Calculated properties

compound	system	method	remark	result
nitrided SiO<sub>2</sub> layer on (110)-oriented Si	Si atom (bonded to 1 N at 1.77 Å and 3 Si at 2.34 to 2.45 Å; 0.7 Å into the Si from the interface) in a stack	r2SCAN ΔSCF on HSE06 geometries	atoms' shifts narrowly missed their lab check; one small model of the interface; the frozen core made Si's shifts 12% too large in test molecules	Si 2p binding energy shift relative to the average inside the Si layer 0.85 eV
clean W(110)	O atom (bonded to H and C, and to W of the surface) of intact adsorbed BuOH, θ = 0.88 nm⁻²	r2SCAN on r2SCAN+rVV10 geometries	-	Bader effective charge of oxygen in the ground state -1.25 e; Bader charge of O with the core hole (hole charge included) -1.12 e; number of electrons gained by the adsorbate on core-hole formation from Bader analysis, which overestimates the charge transfer 0.45